DFT results

Crystal	Symmetry	System	Method	Remark	Result
Bi1 Ge2 Te3 Y6	C2/m	neutral Bi-on-Te antisite (Bi_Te) (site 1 of 2), 36-atom cell, from the pure elements	r²SCAN+SOC	doubtful: it includes the strain energy of another functional's geometry	defect formation enthalpy ΔH_f 1.2 eV
C4 Cu4 N4 S2 Se1 Te1	Cm	-	MACE-MPA-0 (machine-learned potential)	-	atomic volume 20 A^3/atom
Ca1 Pt1 Si1	P2_13	-	rMS-RPBEl	doubtful: it includes the strain energy of another functional's geometry	formation energy -0.9 eV per atom
Ge1 Sc4 Te3	Cmmm	Sb substituting for Ge (Sb_Ge), 1 in 4	DFT-PBEsol	-	density of states within about 0.4 eV of the Fermi energy 0.513 states/eV per atom
VPdS2	P-6m2	-	DFT (r2SCAN)	-	density of states within about 0.2 eV of the Fermi energy 0.594 states/eV per atom; avg. Fermi velocity v_F 2.970 10⁵ m/s
Bi2 Ca3 Eu1 Sb4	Cm	-	DFT-PBEsol	-	atomic volume 30 A^3/atom
Mg5 Pt3 (101) surface	I4/mcm	9.4 Å film	DFT (LDA)	-	work function Φ 3.4 eV
Co1 Ni1 Se8 V4	P-1	-	DFT-PBEsol	-	ΔH_mix relative to NiV2Se4 (C2/m) and CoV2Se4 (C2/m) -0.128 meV/atom
Cs4 Cu1 Rb1 Sb2	R-3m	neutral missing Sb atom (v_Sb), 32-atom cell, from the pure elements	hybrid DFT (HSE06)	doubtful: it includes the strain energy of another functional's geometry	defect formation enthalpy ΔH_f 3.4 eV
Mo1 Se8 Ta1 W2	Cm	-	HISS	-	density of states within about 0.4 eV of the Fermi energy 0.171 states/eV per atom
HfZrMn2Rh2Ge2	P-4m2	-	hybrid DFT (HSE06)	-	ΔH_mix relative to ZrMnRhGe (F-43m) and HfMnRhGe (F-43m) -0.406 meV/atom
Ag2MnSnS4	I-42m	Co substituting for Ag, 1 in 8	MACE-MPA-0+D3(BJ) (machine-learned potential)	-	substitution energy 0.2 eV
As1 K1	P2_12_12_1	-	mBJ	-	computed largest energy gap near the Fermi level 1.418 eV; computed gap between the highest occupied and lowest unoccupied levels 1.418 eV
P6 Sc5 Y1 (010) surface	C2/m	16.9 Å film	DFT (r2SCAN)	-	mean nearest-neighbor separation 2.635 angstrom; slab thickness between the outermost nuclei 15.51 angstrom; minimum interatomic distance 2.551 angstrom
As1 Sn2 Te1	R3m	-	DFT-PBEsol	without LO-TO splitting	highest phonon wavenumber at q = 0 (without LO–TO splitting) 151 cm⁻¹
Pt1 Se6 Ta2	-	Mo substituting for Ta (Mo_Ta) in a sheet, 1 in 6	DFT-PBEsol	-	density of states within about 0.4 eV of the Fermi energy 0.214 states/eV per atom
Ge11 Sn1	C222	neutral missing Ge atom (v_Ge) (site 5 of 5), 24-atom cell	DFT (r2SCAN)	-	avg. 1NN radial relaxation around the defect (+ outward, − inward) -0.206 angstrom; largest atomic shift in the host crystal 0.377 angstrom
Ag1 As1 Cu2 S4	Pmn2_1	-	PET-OMat-S (machine-learned potential)	-	Debye temperature (elastic) 253.1 K
Sb2 Ti1 V5	P-4m2	neutral interstitial H atom (H_i), 32-atom cell, from the pure elements	DFT (r2SCAN)	-	defect formation enthalpy ΔH_f -0.5 eV
Sc3Hf2Ti3N8	C2/m	-	DFT (r2SCAN)	-	average distance d_avg from Hf to the 6 nearest atoms 2.193 angstrom; average distance d_avg from Ti to the 6 nearest atoms 2.195 angstrom
Mo1 S7 Te1 W3	P3m1	Se substituting for Te (Se_Te), 1 in 4	HSE06+D3(BJ)	-	computed largest energy gap near the Fermi level 0.884 eV; computed gap between the highest occupied and lowest unoccupied levels 0.884 eV
scheelite-type BaMoO4	I41/a	Pb substituting for Mo, 1 in 4	DFT (r2SCAN)	-	substitution energy 10.2 eV
As3 Ge1 Pd4 Sr2	P-4m2	neutral missing Sr atom (v_Sr), 30-atom cell, from the pure elements	r²SCAN+rVV10	doubtful: it includes the strain energy of another functional's geometry	defect formation enthalpy ΔH_f 4.3 eV
As1 Ba1 Bi1 Cu1 (100) surface	P4/nmm	8.7 Å film	hybrid DFT (HSE06)	-	density of states within about 0.2 eV of the Fermi energy 0.271 states/eV per atom